Crystal, System, Theory, Remark, Result
elementary step CH3CH2OH* → CH3CHOH* + H* on F-covered Mo(110) with 10.7 preadsorbed F atoms per nm², 1.12 nm² cell, rev-vdW-DF2, "this method missed its lab check on clean surfaces' barriers; the layer has a lower arrangement that the search missed; the barrier may be too high, as the path starts above the reactants' lowest state; the layer rearranges into a higher form than its reference, and a lower one may exist", "activation barrier from the adsorbed reactant 1.25 eV; energy of the transition state less that on the clean surface, both relative to the gas 0.25 eV"
the reaction CH2C(C)C(C)CH2O* → CH2C(C)C(C)CH2* + O* on Ru(0001) precovered with 11.8 O per nm², 1.02 nm² cell, rev-vdW-DF2, this method missed its lab check on clean surfaces' barriers, "activation barrier from the adsorbed reactant 0.71 eV; reverse activation barrier from the separately adsorbed products 1.61 eV; energy of the transition state less that on the clean surface, both relative to the gas 3.57 eV"
"F–H bond cleavage in adsorbed HF on Ir(111), leaving F* and H*", -, rev-vdW-DF2, this method missed its lab check, activation barrier from the adsorbed reactant 0.50 eV; energy of the transition state relative to the gas-phase reactant 0.34 eV
reaction Rh(cod)(Cp)* → Rh(cyclo[CCHCHCHCH])(cod)* + H* on Rh(111) precovered with 5.1 H per nm², "1.57 nm² cell, cod: 1,5-cyclooctadiene", RPBE//rev-vdW-DF2, "the barrier may be too high, as the path starts above the reactants' lowest state; the reactant is unbound in this method, so this means little", activation barrier from the adsorbed reactant 0.61 eV